r2SCAN+rVV10 predicts that the LuLiS<sub>2</sub> (0001) surface (R-3m) (against: Si) has an ionization potential (semilocal DFT) of 4.60 eV and an electron affinity χ from a semilocal functional of 2.28 eV.
r2SCAN+rVV10 gives the (11-20) surface of ilmenite-type ZnTiO3 (R-3) an ionization potential (semilocal DFT) of 7.63 eV and an electron affinity χ from a semilocal functional of 4.16 eV.
r2SCAN+rVV10 gives the anti-K2NiF4-type Bi<sub>2</sub>Ba<sub>4</sub>O (100) surface (atoms: as cut) an ionization potential (semilocal DFT) of 3.34 eV and an electron affinity χ from a semilocal functional of 2.49 eV.
r2SCAN+rVV10 predicts that the cubic ZrBaO<sub>3</sub> (100) surface (Pm-3m) (remark: from the mean of two faces 1.6 eV apart) has an ionization potential (semilocal DFT) of 4.86 eV and an electron affinity χ from a semilocal functional of 1.13 eV.
r2SCAN+U gives the Ni<sub>3</sub>MgO<sub>4</sub> (100) surface (Pm-3m) (against: GaAs) (remark: from the mean of two faces 0.4 eV apart) an ionization potential (semilocal DFT) of 5.27 eV and an electron affinity χ from a semilocal functional of 1.74 eV.
r2SCAN+rVV10 predicts that the (100) surface of KMgP (P4/nmm) (against: water) (remark: about 0.5 eV less on a face of like energy) has an ionization potential (semilocal DFT) of 3.78 eV and an electron affinity χ from a semilocal functional of 1.29 eV.
r2SCAN+rVV10 gives the GaSiO<sub>3</sub> (100) surface (P2<sub>1</sub>) (remark: about 0.4 eV less on a face of like energy) an ionization potential (semilocal DFT) of 5.64 eV and an electron affinity χ from a semilocal functional of 4.38 eV.
r2SCAN+U+rVV10 gives the MnCa<sub>2</sub>F<sub>6</sub> (103) surface (I4/mmm) an ionization potential (semilocal DFT) of 6.91 eV and an electron affinity χ from a semilocal functional of 1.69 eV.
r2SCAN+rVV10 predicts that the (010) surface of Li2BeSiO4 (Pc) (atoms: as cut, against: water) has an ionization potential (semilocal DFT) of 6.67 eV and an electron affinity χ from a semilocal functional of -0.21 eV.
r2SCAN+rVV10 predicts that the cubic TiBaO<sub>3</sub> (100) surface (Pm-3m) (against: water) (remark: from the mean of two faces 4.0 eV apart; the crystal distorts in a learned potential) has an ionization potential (semilocal DFT) of 5.04 eV and an electron affinity χ from a semilocal functional of 2.85 eV. When TiBaO3 (P4mm) is measured, the electron affinity is 3.82 eV.
r2SCAN+rVV10 gives the CdLi<sub>2</sub>SiTe<sub>4</sub> (100) surface (I-4) an ionization potential (semilocal DFT) of 5.49 eV and an electron affinity χ from a semilocal functional of 3.49 eV.
r2SCAN+rVV10 gives the CdAsP (100) surface (I2<sub>1</sub>2<sub>1</sub>2<sub>1</sub>) an ionization potential (semilocal DFT) of 5.16 eV and an electron affinity χ from a semilocal functional of 4.34 eV.
r2SCAN+rVV10 gives the Pb<sub>3</sub>GeTe<sub>4</sub> (100) surface (Pm-3m) (atoms: as cut) an ionization potential (semilocal DFT) of 4.52 eV and an electron affinity χ from a semilocal functional of 4.14 eV.
r2SCAN+rVV10 gives the ordered Mg<sub>0.5</sub>Hg<sub>0.5</sub>Se (110) surface (I-42d) an ionization potential (semilocal DFT) of 6.07 eV and an electron affinity χ from a semilocal functional of 4.86 eV.
r2SCAN+rVV10 predicts that the warwickite MgGaO<sub>4</sub>B (010) surface has an ionization potential (semilocal DFT) of 5.94 eV and an electron affinity χ from a semilocal functional of 1.81 eV.
r2SCAN+rVV10 predicts that the (10-1) surface of Mg2CdS3 (C2/m) has an ionization potential (semilocal DFT) of 5.37 eV and an electron affinity χ from a semilocal functional of 3.16 eV.
r2SCAN+rVV10 gives the GaMgAgTe<sub>3</sub> (110) surface (C222<sub>1</sub>) (remark: about 0.4 eV more on a face of like energy) an ionization potential (semilocal DFT) of 5.06 eV and an electron affinity χ from a semilocal functional of 3.57 eV.
r2SCAN predicts that the La<sub>2</sub>OSe<sub>2</sub> (100) surface (P2<sub>1</sub>/c) (remark: about 0.5 eV more on a face of like energy; a learned potential puts a cut that couldn't be used 0.08 J/m² lower) has an ionization potential (semilocal DFT) of 5.04 eV and an electron affinity χ from a semilocal functional of 2.55 eV.
r2SCAN predicts that the WSc<sub>6</sub>O<sub>12</sub> (0001) surface (R-3) has an ionization potential (semilocal DFT) of 7.04 eV and an electron affinity χ from a semilocal functional of 3.41 eV.
r2SCAN+rVV10 predicts that the (102) surface of Ga4SnSb2Se (I-42m) (atoms: as cut, against: Si) has an ionization potential (semilocal DFT) of 4.81 eV and an electron affinity χ from a semilocal functional of 4.47 eV.
r2SCAN+rVV10 predicts that the Ga<sub>2</sub>ZnGeAs<sub>4</sub> (110) surface (I-42m) (atoms: as cut) (remark: from the mean of two faces 0.4 eV apart) has an ionization potential (semilocal DFT) of 5.11 eV and an electron affinity χ from a semilocal functional of 4.28 eV.
r2SCAN+rVV10 gives the (11-20) surface of MgZrO3 (R-3) an ionization potential (semilocal DFT) of 7.67 eV and an electron affinity χ from a semilocal functional of 2.61 eV.
r2SCAN gives the (010) surface of BaCu2SnSe4 (Ama2) (remark: from the mean of two faces 1.7 eV apart) an ionization potential (semilocal DFT) of 4.39 eV and an electron affinity χ from a semilocal functional of 3.57 eV.
r2SCAN+rVV10 predicts that the Mn<sub>2</sub>CaF<sub>6</sub> (10-11) surface (P-31m) has an ionization potential (semilocal DFT) of 5.43 eV and an electron affinity χ from a semilocal functional of 2.60 eV.
r2SCAN+rVV10 predicts that the ordered inverse spinel In<sub>2</sub>MgO<sub>4</sub> (001) surface (P4<sub>1</sub>22) (atoms: as cut, against: water) has an ionization potential (semilocal DFT) of 5.87 eV and an electron affinity χ from a semilocal functional of 3.78 eV.
r2SCAN+rVV10 predicts that the Mo<sub>2</sub>AlLiO<sub>8</sub> (001) surface (P-1) (against: CdTe) (remark: about 1.6 eV more on a face of like energy) has an ionization potential (semilocal DFT) of 7.77 eV and an electron affinity χ from a semilocal functional of 3.84 eV.
r2SCAN+U+rVV10 gives the ilmenite-type MnGeO<sub>3</sub> (01-12) surface (R-3) an ionization potential (semilocal DFT) of 5.77 eV and an electron affinity χ from a semilocal functional of 3.22 eV.
r2SCAN gives the Ta<sub>2</sub>Ca<sub>4</sub>O<sub>9</sub> (0001) surface (P-3c1) an ionization potential (semilocal DFT) of 3.89 eV and an electron affinity χ from a semilocal functional of -1.20 eV.
r2SCAN predicts that the Al<sub>2</sub>Te<sub>4</sub>O<sub>11</sub> (10-2) surface (P2<sub>1</sub>/c) (atoms: as cut, against: InP) has an ionization potential (semilocal DFT) of 6.89 eV and an electron affinity χ from a semilocal functional of 3.61 eV.
r2SCAN+rVV10 predicts that the SnGa<sub>2</sub>MgN<sub>4</sub> (110) surface (Pmn2<sub>1</sub>) (against: water) (remark: about 0.6 eV more on a face of like energy) has an ionization potential (semilocal DFT) of 5.60 eV and an electron affinity χ from a semilocal functional of 3.81 eV.
r2SCAN+rVV10 predicts that the ilmenite-type SnZnO<sub>3</sub> (0001) surface has an ionization potential (semilocal DFT) of 7.04 eV and an electron affinity χ from a semilocal functional of 4.84 eV.
r2SCAN+rVV10 gives the (001) surface of Ba2Ta2O7 (Immm) an ionization potential (semilocal DFT) of 4.85 eV and an electron affinity χ from a semilocal functional of 2.15 eV.